Crystal; Case; Functional; Remark; Result
B on Si's site with added H near the interface of pseudomorphic Si0.75Ge0.25 on Si(001); z = 3.4 Å into Si₀.₇₅Ge₀.₂₅, with z = 0 at interface 1; HISS; "one site in one model; one charge is only metastable; the passivant doesn't stay bonded at the defect; its rebonding leaves an atom further out short of a bond; the same calculation in HSE06 missed its lab check"; E_t − E_v (0/-1), Si₀.₇₅Ge₀.₂₅ 1.99 eV
O vacancy with added 2 H near the interface of SiO2 on Si0.75Ge0.25(110) strained to Si; depth in a-SiO₂ = 0.3 Å, relative to interface 1; HSE06 hybrid DFT; "one site in one model; one charge is only metastable; this method missed its lab check"; "E_t − E_v (0/-1), Si₀.₇₅Ge₀.₂₅ 3.67 eV; E_t − E_v (0/-2), Si₀.₇₅Ge₀.₂₅ 2.55 eV; E_t − E_v (-1/-2), Si₀.₇₅Ge₀.₂₅ 1.43 eV"
silicon vacancy near the interface of HfO₂/SiO₂ on Si₀.₇₅Ge₀.₂₅(001) coherently strained to Si; 3.1 Å into the Si₀.₇₅Ge₀.₂₅ from interface 1, its upper (001) face against SiO₂; TASK; "one site in one model; the defect moves or rebonds away from this site; the same calculation in HSE06 missed its lab check"; E_t − E_v (0/-2), Si₀.₇₅Ge₀.₂₅ 0.24 eV